1. Ga₇Te₁₀ (space group R32), substitutional Si on the Te site (Si_Te) (site 5 of 5), site fraction 1/20: DFT-HSE06 lattice parameter along the a axis 14.47 Å, unit-cell edge length c 18.13 Å, average distance from the impurity site to the 3 nearest atoms 2.414 Å, volume change per atom 0.179 %
2. wolframite-type ScTaO4 (space group P2/c), Ni substituting for Ta, 1 in 4: DFT-r2SCAN lattice parameter along the a axis 4.772 Å, lattice parameter b 5.590 Å, unit-cell edge length c 5.084 Å, average distance from the impurity site to the 6 nearest atoms 1.880 Å, volume change per atom -3.027 %
3. BaLa2Te4 (space group Cmcm): DFT-HSE06 lattice parameter along the a axis 4.649 Å, lattice parameter b 15.21 Å, unit-cell edge length c 15.74 Å
4. BeBr2 (space group Ibam), Se substituting for Br, 5% Se: r2SCAN+D3(BJ) lattice parameter along the a axis 5.441 Å, lattice parameter b 10.49 Å, unit-cell edge length c 5.516 Å, average distance from the impurity site to the 2 nearest atoms 2.202 Å, volume change per atom -0.657 %
5. Ba₃SiCl₂ (space group Immm): DFT-r2SCAN lattice parameter along the a axis 4.802 Å, lattice parameter b 6.560 Å, unit-cell edge length c 13.89 Å, crystallographic density D_x 3.879 g/cm3, mean nearest-neighbour distance 3.260 Å, minimum interatomic distance 3.238 Å
6. half-Heusler ScNiBi, substitutional Pb on the Bi site (Pb_Bi), site fraction 1/8: DFT-r2SCAN lattice parameter along the a axis 6.211 Å, average distance from the impurity site to the 4 nearest atoms 2.699 Å, volume change per atom 0.076 %
7. VTaO4 (space group I41md): DFT-r2SCAN lattice parameter along the a axis 6.614 Å, unit-cell edge length c 6.057 Å
8. KBa3Ru2O9 (space group P-3m1), C substituting for O (5-fold site), 1 in 18: DFT-r2SCAN (remark: not the ground state) lattice parameter along the a axis 5.864 Å, unit-cell edge length c 7.947 Å, average nearest-neighbor distance at the doped site 1.670 Å, volume change per atom 2.258 %
9. Pb₄Sn₃S₆Se (space group Cm), substitutional Cd on the Pb site (Cd_Pb) (site 1 of 4), site fraction 1/12: DFT-r2SCAN lattice parameter along the a axis 13.94 Å, lattice parameter b 4.181 Å, unit-cell edge length c 12.82 Å, average distance from the impurity site to the 6 nearest atoms 2.836 Å, volume change per atom -0.784 %
10. chalcopyrite CuInS2 (space group I-42d), Tl substituting for In, 1 in 8: DFT-r2SCAN lattice parameter along the a axis 5.537 Å, unit-cell edge length c 11.14 Å, average distance from the impurity site to the 4 nearest atoms 2.578 Å, volume change per atom 0.664 %
11. AgGa₂Se₄ (space group I4̄): DFT-PBEsol lattice parameter along the a axis 5.561 Å, unit-cell edge length c 10.87 Å
12. V₆Mo, slab model of the (100) surface, roughly 9 Å in thickness, corresponding to a {332} face of the cubic parent: DFT-PBEsol lattice parameter along the a axis 4.206 Å, lattice parameter b 4.969 Å, mean nearest-neighbour distance 2.447 Å, vertical distance between the top and bottom atoms 7.611 Å
13. Mg₂HgZnS₄ (space group I4̄2m): DFT-r2SCAN lattice parameter along the a axis 5.691 Å, unit-cell edge length c 11.15 Å
14. GeSi₄O₁₀ (space group Cm), substitutional S on the O site (S_O) (site 3 of 7), site fraction 1/20: DFT-HSE06 lattice parameter along the a axis 14.66 Å, lattice parameter b 7.270 Å, unit-cell edge length c 7.301 Å, average distance from the impurity site to the 2 nearest atoms 2.123 Å, volume change per atom 3.934 %
15. Mg3Nb6O11 (space group P-3m1), Mo substituting for Mg (4-fold site), 1 in 6: DFT-r2SCAN lattice parameter along the a axis 6.059 Å, unit-cell edge length c 7.489 Å, average distance from the impurity site to the 4 nearest atoms 1.965 Å, volume change per atom 0.643 %
16. SrS₃ (space group Aea2): DFT-r2SCAN lattice parameter along the a axis 6.923 Å, lattice parameter b 8.128 Å, unit-cell edge length c 7.165 Å, crystallographic density D_x 3.028 g/cm3, mean nearest-neighbour distance 2.305 Å, mean nearest-neighbour (NN) separation for sulfur 2.072 Å
17. Ag₂TlAlS₄ (space group I4̄), substitutional Zn on the Ag site (Zn_Ag) (site 1 of 2), site fraction 1/8: DFT-r2SCAN lattice parameter along the a axis 5.819 Å, unit-cell edge length c 11.00 Å, average distance from the impurity site to the 4 nearest atoms 2.349 Å, volume change per atom -0.277 %
18. MgCd5Te6 (space group P2): DFT-r2SCAN lattice parameter along the a axis 6.567 Å, lattice parameter b 6.567 Å, unit-cell edge length c 10.29 Å
19. NbW₂Mo (space group Fm3̄m): DFT-r2SCAN lattice parameter along the a axis 6.383 Å
20. La2Ag2Al3 (space group C2/m): DFT-r2SCAN lattice parameter along the a axis 10.99 Å, lattice parameter b 4.611 Å, unit-cell edge length c 6.870 Å
21. MoSTe (space group Pnma), substitutional Cl on the S site (Cl_S), site fraction 1/8: r2SCAN+D3(BJ) lattice parameter along the a axis 13.89 Å, lattice parameter b 3.340 Å, unit-cell edge length c 5.733 Å, average distance from the impurity site to the 3 nearest atoms 2.483 Å, volume change per atom -0.025 %
22. FrTl₃I₄ (space group Cmmm), substitutional Zn on the Tl site (Zn_Tl) (site 1 of 2), site fraction 1/12: DFT-r2SCAN lattice parameter along the a axis 10.30 Å, lattice parameter b 14.47 Å, unit-cell edge length c 5.057 Å, average distance from the impurity site to the 6 nearest atoms 3.219 Å, volume change per atom -2.491 %
23. Y₃ZrIr₈ (space group Cm), substitutional Ca on the Y site (Ca_Y) (next to 12 Ir, 1 Y and 3 Zr), site fraction 1/9: DFT-PBEsol lattice parameter along the a axis 9.130 Å, lattice parameter b 5.271 Å, unit-cell edge length c 9.128 Å, average distance from the impurity site to the 16 nearest atoms 3.109 Å, volume change per atom -0.071 %
24. GaAl₆Sb₇ (space group R3m): DFT-r2SCAN lattice parameter along the a axis 4.364 Å, unit-cell edge length c 74.83 Å
25. Ca₂MgO₃ (space group Immm), substitutional S on the O site (S_O) (site 2 of 2), site fraction 1/15: DFT-HSE06 lattice parameter along the a axis 3.286 Å, lattice parameter b 4.817 Å, unit-cell edge length c 9.895 Å, average distance from the impurity site to the 6 nearest atoms 2.561 Å, volume change per atom 5.671 %
26. UV₂ (space group Fd3̄m), substitutional La on the U site (La_U), site fraction 1/8: DFT-r2SCAN lattice parameter along the a axis 7.325 Å, average distance from the impurity site to the 16 nearest atoms 3.131 Å, volume change per atom 2.451 %
27. antiperovskite Ni₃ZnC, substitutional Ga on the Zn site (Ga_Zn), site fraction 1/8: DFT-r2SCAN lattice parameter along the a axis 3.734 Å, average distance from the impurity site to the 12 nearest atoms 2.587 Å, volume change per atom 0.181 %
28. Sc₄GeN₃ (space group P6₃/mmc): DFT-r2SCAN lattice parameter along the a axis 3.213 Å, unit-cell edge length c 23.85 Å
29. B20 PtAl (space group P2₁3), substitutional Ni on the Pt site (Ni_Pt), site fraction 1/32: DFT-r2SCAN lattice parameter along the a axis 4.871 Å, average distance from the impurity site to the 7 nearest atoms 2.571 Å, volume change per atom -0.455 %
30. Y₃GaN (space group R3̄m), substitutional Si on the Ga site (Si_Ga), site fraction 1/7: DFT-r2SCAN lattice parameter along the a axis 6.688 Å, unit-cell edge length c 8.190 Å, average distance from the impurity site to the 12 nearest atoms 3.335 Å, volume change per atom -0.481 %
31. Ag₃ZnIn₈, slab model of the (111) surface, ~11 Å thick: DFT-PBEsol lattice parameter along the a axis 9.240 Å, mean nearest-neighbour distance 2.814 Å, vertical distance between the top and bottom atoms 9.434 Å
32. Co₂AlSi₂ (space group P3̄m1), substitutional Ir on the Al site (Ir_Al), site fraction 1/6: DFT-r2SCAN lattice parameter along the a axis 3.916 Å, unit-cell edge length c 4.585 Å, average distance from the impurity site to the 6 nearest atoms 2.475 Å, volume change per atom 1.207 %